DFT results

Si-doped TiGe2(010)/Ge(001) interface (Si on Ge site), sheet concentration of 1.24×10¹⁴ atoms/cm²
functional: HSE06
remark: an idealized interface; the same calculation in r2SCAN failed its lab check
electron Schottky barrier height: 0.58 eV
hole barrier height: 0.17 eV

MoAl5/GaN(000-1) contact
functional: r2SCAN
specific interfacial energy: -0.71 J/m²

tetragonal CuAlSe2(110)/cubic AlP(110) interface
functional: r2SCAN+rVV10
work of separation (WoS): 1.72 J/m²
shortest interatomic distance across the interface: 2.21 Å
dipole-induced energy shift at the interface: -0.01 eV

1L-HfSSe/1L-WSTe
functional: r2SCAN+rVV10 with HSE06 band edges
remark: unreliable, as it has next to no gap
CBM of HfSSe relative to WSTe: -1.488 eV

Er substituting for Co at the sevenfold-coordinated CoSi2(001)/Si(001) interface, sheet concentration of 1.69×10¹⁴ atoms/cm²
functional: r2SCAN
remark: another sort of site lies lower; the contact is strongly strained; a lone dopant may differ; an idealized interface; this method failed its lab check
segregation energy E_seg from the CoSi2 interior: -4.29 eV

Pt3Sn(111) on GaN(11−20) (wurtzite structure)
functional: r2SCAN+rVV10 with HSE06 band edges
φBn: 1.58 eV

Cr/GaP(001) contact
functional: r2SCAN
specific interfacial energy: 1.12 J/m²

cubic Ge(100) on a tetragonal ZnSnP2(100) substrate, coincidence cell 2
functional: r2SCAN+rVV10 with HSE06 band edges
remark: this method missed its lab check
VBM of Ge relative to ZnSnP2: 0.84 eV
CBM of Ge relative to ZnSnP2: -0.21 eV

cubic NaCl(110) on a tetragonal CuInS2(110) substrate
functional: r2SCAN+rVV10 with HSE06 band edges
VBM of NaCl relative to CuInS2: -3.08 eV
CBM of NaCl relative to CuInS2: 2.42 eV

interface of GaN with Ga0.5625Al0.4375N, strained to GaN (10−10)
functional: HSE06 with spin–orbit coupling
CBM of Ga0.5625Al0.4375N relative to GaN: 0.424 eV
calculated band gap Eg of GaN: 3.222 eV
calculated band gap Eg of Ga0.5625Al0.4375N: 3.911 eV

interface of Ca0.5Pb0.5Zr0.25Ge0.75O3 with LaY0.25Al0.75O3, strained to LaY0.25Al0.75O3 (001)
functional: a dielectric-dependent hybrid with spin–orbit coupling
VBM of Ca0.5Pb0.5Zr0.25Ge0.75O3 relative to LaY0.25Al0.75O3: 0.985 eV
calculated band gap Eg of Ca0.5Pb0.5Zr0.25Ge0.75O3: 3.600 eV
calculated band gap Eg of LaY0.25Al0.75O3: 6.394 eV

cubic HfN(100)/orthorhombic Cu3Sn(001) interface
functional: r2SCAN+rVV10
work of interfacial separation: 1.88 J/m²
shortest interatomic distance across the interface: 2.89 Å
contact potential difference Φ(HfN) − Φ(Cu3Sn): -2.41 eV